crystal	system	theory	remark	result
Rh(acac)3(a) + O(a) = Rh(acac)2(a) + CH3C(O)2CHC(CH3)O(a) on Rh(211)	acac: acetylacetonate	harmonic transition-state theory on r2SCAN+rVV10//rev-vdW-DF2	the same calculation in rev-vdW-DF2 missed its lab check on barriers; only an estimate, as no saddle converged; the slab's lower magnetic state isn't used	log10 of the forward rate constant in s⁻¹ (200 °C, per site at unit coverages) -8.9; log10 of the forward rate constant in s⁻¹ (300 °C, per site at unit coverages) -5.0; log10 of the forward rate constant in s⁻¹ (400 °C, per site at unit coverages) -2.3; log10 of the backward rate constant in s⁻¹ (300 °C, per site at unit coverages) -22.6
Al(CH3)Cl* → AlCl* + CH3* on Al-terminated Ni2Al3(10-11)	-	harmonic transition-state theory on r2SCAN+rVV10//rev-vdW-DF2	the same calculation in rev-vdW-DF2 missed its lab check on barriers; the barrier may be too low, as DFT didn't follow the whole path	log10 of the forward rate constant in s⁻¹ (200 °C) 8.7; log10 of the forward rate constant in s⁻¹ (300 °C) 9.4; log10 of the forward rate constant in s⁻¹ (400 °C) 9.8; log10 of the backward rate constant in s⁻¹ (300 °C, per site at unit coverages) 5.7